zircon GdVO4, +0.5% strain applied along the [110] axis | DFT (r2SCAN) | average electron effective mass 1.09 m0
In4Al2P5As (space group P3m1, no. 156), (0001) plane strained biaxially by -0.8% | hybrid DFT (HSE06) | average electron effective mass 0.12 m0
In5GaAlN7 (space group R3m), -1% uniaxial strain along [0001] | DFT (r2SCAN) | average electron effective mass 0.13 m0
BaZr4O9 (space group Pmmn), on the lattice of BaTi4O9 | DFT (r2SCAN) | average electron effective mass 1.17 m0
Mg3P2O8 (space group Cmce, no. 64), keeping the Mg3V2O8 lattice | MS-PBEl | average electron effective mass 0.42 m0
SrMg2Sb2O8 (space group R-3) | mBJ | average electron effective mass 0.54 m0
Rb2KAg3Sb2 (space group R-3m, no. 166), (10-10) plane strained biaxially by -2% | DFT (PBEsol) (remark: doubtful) | average electron effective mass 0.32 m0
Sc2TaNbO8 (space group Pnc2, no. 30) | DFT (PBEsol) | average electron effective mass 1.64 m0
BaTiO3 (space group Amm2, no. 38), shear strain of +5.4% between the [001] and [010] directions | TASK (remark: doubtful) | average electron effective mass 0.78 m0 [experimental value: unstrained BaTiO3 (P4mm): electron mass 6.5 m_e]
BaCdBiF (space group P4/nmm, no. 129) | DFT (PBEsol) (remark: doubtful: the gap is so narrow that the bands may be inverted) | average electron effective mass 0.16 m0
TiSn3S7Se (space group R3m, no. 160), -2% strain applied along the [0001] axis | WC | average electron effective mass 0.68 m0
Cs3AlF6 (space group I4/mmm) | hybrid DFT (HSE06) | average electron effective mass 0.47 m0
C3H9ClSn (space group P2_1/m, no. 11) | r²SCAN+D3(BJ) | average electron effective mass 0.58 m0
SnC (space group P6_3mc, no. 186), -0.8% strain applied along the [11-20] axis | DFT (PBEsol) | average electron effective mass 0.09 m0
BaCuSF (space group P4/nmm, no. 129) | GLLB-SC | average electron effective mass 0.44 m0
NaInS2 (space group I-42d, no. 122) | hybrid DFT (HSE06) | average electron effective mass 0.30 m0